Compound  Space group  Case  Functional  Remark  Result  lab value
Sc2GeHfO7  Cm, #8  (010)-oriented surface, 13.2 Å thick  DFT (PBEsol)  -  conduction band minimum below the vacuum level 2.86 eV  -
IrCoCdSi  P4mm, #99  (110)-oriented surface, 8.0 Å thick  PET-OMat-S (machine-learned potential)  -  surface formation energy 1.45 J m-2  -
tetragonal zircon BiVO4  I41/amd, #141  (110)-oriented surface, 10.3 Å thick  HSEsol  -  calculated min. direct gap 3.784 eV  -
CoSbS  P213, #198  neutral Co vacancy (V_Co), relative to the pure elements, supercell of 24 atoms  revPBE  doubtful: it includes the strain energy of another functional's geometry  ΔE_f 2.10 eV  -
wurtzite InN  P63mc  (11-20) surface, 3.6 Å film  HSEsol  -  conduction band minimum below the vacuum level 4.25 eV  InN (P63mc): electron affinity = 5.7 eV
hexagonal Pd2Si  -  (10-10)-oriented surface, 22.6 Å thick  DFT (PBE)  -  density of states N(E) averaged over approximately E_F ± 0.2 eV 0.225 states/eV per atom  -
Si2CGe  P63mc, #186  Si-site Ga (Ga_Si) (3-fold site), Ga doping level: 6.25%  DFT (PBEsol)  -  density of states N(E) averaged over approximately E_F ± 0.4 eV 0.176 states/eV per atom  -
SnSiGe2  Pm  -  r2SCAN meta-GGA  -  density of states N(E) averaged over approximately E_F ± 0.4 eV 0.043 states/eV per atom  -
Na6SbBi  P-6m2, #187  (11-20)-oriented surface, 5.4 Å thick  DFT (PBE)  -  surface formation energy 0.26 J m-2  -
CsKSBr3I3  R3m, #160  -  DFT-LDA  -  directional harmonic mean hole mass ⟨1/m_h*⟩⁻¹ 0.761 mₑ  -
CoGa  -  (110) film, thickness t ≈ 12 Å  r2SCAN meta-GGA  -  electron work function 4.91 eV  -
α-Ga2O3  R-3c  -  HSE06@PBE  -  calculated energy gap 3.97 eV  band gap = 5.1 eV (α, corundum)
Na2BiSbO6  R3  -  r2SCAN meta-GGA  doubtful  directional harmonic mean hole mass ⟨1/m_h*⟩⁻¹ 6.036 mₑ  -
MoSi2-type TaNi2  -  (110)-oriented surface, 9.0 Å thick  MACE-MPA-0 (machine-learned potential)  -  surface formation energy 1.98 J m-2  -
rutile MgF2  P42/mnm, #136  (101)-oriented surface, 7.7 Å thick  PET-MAD-S 1.6 (machine-learned potential)  -  surface formation energy 0.90 J m-2  -
YRu3B2  P6/mmm, #191  B-site P (P_B), P doping level: 16.7%  DFT (PBEsol)  -  density of states N(E) averaged over approximately E_F ± 0.4 eV 0.571 states/eV per atom  -
alpha-ZrNI  Pmmn, #59  -  PBE+D3(BJ)  -  effective mass of electrons 0.41 mₑ  -
LaPt2Si2  P4/nmm, #129  (110)-oriented surface, 8.5 Å thick  DFT (PBEsol)  -  electron work function 4.06 eV  -
Ge2NBr  Pmn21  sheet, 2 layers  DFT-LDA  -  effective mass of electrons 0.28 mₑ  -
Te  P3121, #152  I substitutional (I_Te), substitution level 1/27  r2SCAN meta-GGA  doubtful: it includes the strain energy of another functional's geometry  substitutional energy 0.27 eV  -
SrCdZnAs2  P3m1, #156  -  PET-OMAD-S (machine-learned potential)  -  softest optical mode frequency at q = 0 (negative if unstable) 63.13 cm^-1  -
MgCuAs  P4/nmm  (001) surface, 12.6 Å film  RPBE  doubtful: it includes the strain energy of another functional's geometry  surface formation energy 0.46 J m-2  -
GaAlN2  P3m1, #156  (11-20)-oriented surface, 9.5 Å thick  DFT-LDA  -  calculated energy gap 2.18 eV  -
Ru7Ir3  P3m1  Mn substituting for Ru (site 6 of 7), 14.3% Mn  PW91  -  density of states N(E) averaged over approximately E_F ± 0.4 eV 0.897 states/eV per atom  -